Compound & Space group & Case & Functional & BSE binding energy of the lowest singlet exciton [eV] & Splitting between the lowest singlet and the lowest bright exciton [meV] & Energy of the first non-dark singlet exciton relative to the lowest singlet [meV] & Total oscillator strength per unit volume of the lowest-energy bright exciton [per nm³] & f_osc (first bright exciton, optimal polarization) [per nm³] & Energy of the lowest singlet exciton relative to the lowest triplet [meV] \\
\hline
rock-salt strontia & Fm3̄m, #225 & gap: HSE06 & the Bethe-Salpeter equation (on r2SCAN's bands) & 0.521 & 7 & 7 & 4.57 & 4.6 & 45.9 \\